Computed values

the gas-phase ion-pair formation e⁻ + AlMePh → AlPh⁺ + CH3⁻ + e⁻ by CCSD(T)//ωB97X-D3(BJ) (remark: not checked against measurements) -> thermochemical threshold energy at 0 K 9.48 eV
CF3⁺ + CF3 + 2e⁻ channel in electron ionization of gaseous C2F6, parent molecule: hexafluoroethane by ωB97M-V//ωB97X-D3(BJ) -> thermochemical threshold energy at 0 K 13.13 eV
the gas-phase dissociative electron attachment e⁻ + Mo(OH)2 → Mo(OH) + OH⁻ by CCSD(T)//ωB97X-D3(BJ) (remark: not checked against measurements) -> thermochemical threshold energy at 0 K 2.55 eV
isolated Cs⁰–Pb⁰ atom pair, lowest state found, E(AB) − E(A) − E(B) by scalar-relativistic LDA (remark: not checked against measurements; lacks spin-orbit coupling, which matters here) -> interaction energy (2 Å apart) 8.868 eV, interaction energy (2.2 Å apart) 3.836 eV, interaction energy (2.4 Å apart) 1.302 eV, interaction energy (2.6 Å apart) 0.079 eV, interaction energy (2.8 Å apart) -0.819 eV, interaction energy (3 Å apart) -1.326 eV
Ge(111), with one H on each top Ge atom, etch step (*Ge)3GeH + CF2(g) → (*Ge)2GeH-CF2-*Ge (CF2 inserting into the Ge-Ge back bond), 1.25 nm² cell by HSE06-D3(BJ)//r²SCAN+rVV10 (remark: its k-points omit Γ, so the gap may be too wide) -> theoretical gap of the thin slab with its surface states (before the step) 1.82 eV, highest occupied level of the slab (before the step, relative to vacuum) -4.86 eV, lowest unoccupied level of the slab (before the step, relative to vacuum) -3.04 eV, theoretical gap of the thin slab with its surface states (at the transition state) 1.55 eV, theoretical gap of the thin slab with its surface states (with the products adsorbed) 1.90 eV
the reaction COH* → OH* + C* on Ru(10-15) by optB88-vdW//rev-vdW-DF2 (remark: the same calculation in rev-vdW-DF2 missed its lab check) -> activation barrier from the adsorbed reactant 0.34 eV
gas-phase dissociative ionization e⁻ + 4-FC6H4NH2 → C6H5FN (SMILES [NH]c1ccc(F)cc1) + H⁺ + 2 e⁻, parent molecule: 4-fluoroaniline by ωB97M-V//ωB97X-D3(BJ) -> thermochemical threshold energy at 0 K 17.28 eV
isolated C⁰–Nb⁰ atom pair, lowest state found, E(AB) − E(A) − E(B) by scalar-relativistic r²SCAN (remark: not checked against measurements) -> interaction energy (1.5 Å apart) -4.011 eV
CH3CH(CH3)NC(CH3)NC(CH3)CH3* → CH3CH(CH3)NC(CH3)NC(CH2)CH3* + H* on Cu(111) by harmonic transition-state theory on RPBE//rev-vdW-DF2 (remark: the reactant is unbound in this method, so this means little) -> log10 of the forward rate constant in s⁻¹ (200 °C) 10.7, log10 of the forward rate constant in s⁻¹ (300 °C) 11.3, log10 of the forward rate constant in s⁻¹ (400 °C) 11.8
reaction Al(iPr-amd)(CH3)* → Al(iPr-amd)* + CH3* on Al/Co-terminated CoAl(110), iPr-amd: N,N'-diisopropylacetamidinate by harmonic transition-state theory on RPBE//rev-vdW-DF2 (remark: no saddle, as the path falls straight to the products) -> log10 of the forward rate constant in s⁻¹ (200 °C) 13.0, log10 of the forward rate constant in s⁻¹ (300 °C) 13.1, log10 of the forward rate constant in s⁻¹ (400 °C) 13.1, log10 of the backward rate constant in s⁻¹ (300 °C, per site at unit coverages) 5.6
gaseous Co(CO)2(NO)(N2)⁺, doublet, cation of: dicarbonyl(dinitrogen)(nitrosyl)cobalt by ωB97X-D3(BJ) -> largest C-Co-N angle 113 degrees, N-Co-N angle 136 degrees
amorphous 4:1:1 indium-gallium-zinc oxide, O atom (bonded to 3 In and 1 Zn at 2.04 to 2.19 Å), sample 1, generated by quenching, no defect introduced by r²SCAN (remark: such values missed their lab check; a learned potential made the glass) -> quadrupole coupling C_Q of ¹⁷O -2.07 MHz, field-gradient asymmetry η 0.39
splitting of Mo(CH3)Cl3* into co-products MoCl3* and CH3* on the (110) face of molybdenum by RPBE//rev-vdW-DF2 (remark: a bond is so stretched that an adsorbate may be little more than its pieces; further bonds break past the saddle) -> activation barrier from the adsorbed reactant 0.25 eV
c-Si, pair made of a substitutional N impurity and a C interstitial (N_Si–C_i), charge -1, C1 symmetry, local vibrational mode: the 3rd highest of 5 by r²SCAN -> harmonic wavenumber 667 cm-1, harmonic wavenumber (64-site cell, one k-point) 665 cm-1, harmonic wavenumber (¹⁵N in place of ¹⁴N at the defect's N) 665 cm-1, harmonic wavenumber (¹³C in place of ¹²C at the defect's C) 648 cm-1
amorphous SiO2 with 4.1 OH per nm², reaction [C2H3O2]* + Ru(dmbd)(CO)3 → [C2H3O2]Ru(dmbd)(CO)2* + CO (Ru(dmbd)(CO)3 = tricarbonyl(2,3-dimethylbutadiene)ruthenium) at a full inhibitor layer of acetic acid (bound by AcOH + OH* → C2H3O2* + H2O; 3.4 per nm²), less one molecule per cell,, 1.45 nm² cell by r²SCAN+rVV10 (remark: an unconfirmed saddle; one patch of a glass that a learned potential made; the slab has a lower form) -> reacting Ru-O distance at the transition state 2.59 Å, reacting Ru-C distance at the transition state 2.49 Å
unpassivated, adsorbate-free Si(001) surface, 2×1, reaction AsH3(g) → AsH2* + H* (dissociative adsorption; AsH2 goes to the Si atom and H to the P atom) at the two atoms of one dimer (bare Si and bare P), surface cell area 2.36 nm² by HSE06-D3(BJ)//r²SCAN+rVV10 (remark: not checked against measurements; its electronic state is in doubt) -> reaction energy (from the separated reactants to the product) -1.74 eV
3C-SiC (space group F-43m), interstitial Pd (Pd_i) diffusion, path: the lowest for long-range travel, charge 0 by r²SCAN (remark: a rival form or path lies close; not checked against measurements) -> lowest principal value of the saddle's elastic dipole less the ground state's orientation average (positive if it expands the crystal) -8.2 eV, middle principal value of the saddle's elastic dipole less the ground state's orientation average (positive if it expands the crystal) -2.0 eV, highest principal value of the saddle's elastic dipole less the ground state's orientation average (positive if it expands the crystal) 22.4 eV
amorphous In-Ga-Zn oxide (In:Ga:Zn = 1:3:6), O atom (bonded to 1 In, 1 Ga and 2 Zn; 2.54 Å from the defect) at interstitial H (charge -1; as H on metal; nearest metals Ga at 1.6 Å, Ga at 2.3 Å, Zn at 2.6 Å, Zn at 3.1 Å and Zn at 3.3 Å) by r²SCAN (remark: such values missed their lab check; a learned potential made the glass; usually not the lowest form at this charge; the sign means little, as η is near 1) -> quadrupole coupling C_Q of ¹⁷O 2.13 MHz, field-gradient asymmetry η 1
isolated Cd⁰–Hg⁰ atom pair, lowest-energy spin-unrestricted solution found by scalar-relativistic LDA (remark: unlike r2SCAN's) -> net number of unpaired spins (1.5 Å apart) 0.00
glassy Ga2O3, Ga atom (bonded to 4 O at 1.85 to 1.87 Å), sample 4, generated by quenching, no defect introduced by LAK on r²SCAN geometries (remark: such values missed their lab check; a learned potential made the glass) -> quadrupole coupling C_Q of ⁷¹Ga -18.9 MHz
non-crystalline Si3N4 with 4.3 surface NH2 and 4.3 surface NH per square nanometer, reaction N-H* + RuCp2 → N-Ru(C5H5)* + CpH (RuCp2 = bis(cyclopentadienyl)ruthenium) at a full inhibitor layer of butanal (bound by butanal → C4H8O*; 0.9 per nm²), 1.16 nm² supercell, gas pressure 10 Pa by transition-state theory on optB88-vdW//r²SCAN+rVV10 (remark: not checked against measurements; its edge-sharing tetrahedra may be unusually reactive; one patch of a glass that a learned potential made; the slab has a lower form; with estimated vibrations) -> Arrhenius activation energy of the reaction from the adsorbed state (250 °C) 2.26 eV, log10 of the rate constant of the reaction from the adsorbed state in s⁻¹ (250 °C) -10.0, log10 of the reverse rate constant in s⁻¹ (250 °C) 7.5, Arrhenius activation energy of desorption of the gaseous product (250 °C) 1.13 eV, log10 of the rate constant of desorption of the gaseous product in s⁻¹ (250 °C) 7.5, log10 of the reaction probability per collision (250 °C) -17.5
isolated F⁰–Bi⁰ atom pair, vs. Ecm, classical scattering on the repulsive part of V(r), lowest state found by scalar-relativistic MP2 (remark: not checked against measurements) -> momentum-transfer cross section (at 100 eV) 3.55 Å², momentum-transfer cross section (at 300 eV) 2.18 Å², momentum-transfer cross section (at 1000 eV) 1.11 Å², momentum-transfer cross section (at 3000 eV) 0.542 Å²
CH2CHC adsorbed on Ni-terminated δ-Ni2Si(100) (axes b < a < c) by r²SCAN+rVV10//rev-vdW-DF2 (remark: the same calculation in rev-vdW-DF2 missed its lab check) -> formation energy (against CH4(g) and H2(g)) 3.52 eV
SiIOH(ads) → OH(ads) + SiI(ads) on Mo3Si(110) with Si termination by RPBE//rev-vdW-DF2 (remark: not checked against measurements) -> reaction energy (each species adsorbed separately) 0.09 eV
C_i in bcc W at the asymmetric Σ75 GB (3 -4 0)/(2 -11 10), 52.2°, position 1 in the MLIP stability order of 135 sites (most stable = 1), coverage of 0.66 solute atoms per nm² by r²SCAN -> shortest C-W distance 2.15 Å, Bader charge of the C solute -1.56 e, Voronoi volume of the C solute 11.6 Å³
bare (001) surface of C54-TiSi2, C atom (in C2H6NSn; bonded to 3 H and N, and to Ti of the surface) of reacted Sn(NMe2)4 (split into C2H6NSn (on Si and Ti), 2 × C2H6N (on Ti) and C2H6N (on Si)), θ = 0.64 nm⁻² by r²SCAN+rVV10 (remark: the thin slab distorts; the surface is metastable, as it has a lower form; other products may be lower) -> shortest bond length C-H 1.10 Å, longest bond length C-H 1.13 Å, bond length C-N 1.42 Å, bond length C-Ti (to the surface) 2.61 Å, height above the adsorbate-free surface's top heavy atom 2.5 Å
amorphous InGaZnO4, H atom (of a hydroxyl; nearest O at 0.983 and 1.78 Å; its O has Ga at 1.88 Å (which has 4 O), Zn at 2.27 Å (5 O)) at interstitial H (charge -1; as a hydroxyl; nearest metals Zn at 2.2 Å, Ga at 2.4 Å, Ga at 2.6 Å, In at 2.7 Å and Ga at 3.1 Å) by LAK on r²SCAN geometries (remark: such values missed their lab check, which had only other elements; a learned potential made the glass; the structure isn't a minimum in HSE06; metals trap two of the electrons, and in HSE06 such forms are almost never as stable as charge +1; includes a lasting rearrangement of the glass) -> quadrupole coupling C_Q of ²H 0.238 MHz, field-gradient asymmetry η 0.10
rutile-structured TiO2 with Ti-site co-substitution of 2 In and 1 W per 8-f.u. supercell, stress-free Imm2 phase, lowest-energy configuration sampled by GGA-PBEsol (remark: not checked against measurements) -> lowest zone-center optical phonon (24-atom cell, no LO-TO splitting) 45 cm-1, highest zone-center optical phonon (24-atom cell, no LO-TO splitting) 876 cm-1
B-Ta2O5, substitutional H impurity at the O site (H_O), 8f site, 2-fold Ta coordination, ⟨d⟩ = 1.92 Å by HSE (remark: the host's gap is unsure; this method missed its lab check) -> transition level above valence band (+1/0) 4.42 eV, transition level below conduction band (+1/0) 0.34 eV
polar Pca2₁ ZrO2 with cation-site fractions of 9.38% Y and 9.38% V, cell and ions relaxed to zero stress, single Zr26Y3V3O64 SQS cell by r²SCAN+rVV10 (remark: the polar phase is strongly distorted) -> mean Bader charge of Y 2.25 e, mean Bader charge of Zr 2.69 e, mean Bader charge of V 2.36 e, mean Bader charge of O -1.31 e
tricarbonyl(2,3-dimethylbutadiene)ruthenium adsorbed on hydroxylated monoclinic ZrO2(-111), with 4.5 bridging OH per nm², coverage 0.75 per nm², intact by r²SCAN+rVV10 -> net Bader charge on the adsorbate 0.00 e, vacuum level shift on adsorption 0.20 eV
cubic Ir (space group Fm-3m), free-standing [111] nanowire (d = 0.81 nm), 24 atoms per unit cell by r²SCAN (remark: not checked against measurements; magnetic here, unlike the bulk, perhaps spuriously) -> excess energy over the bulk crystal (0 K) 1.426 eV/atom, excess energy per nominal surface area (0 K) 3.23 J/m²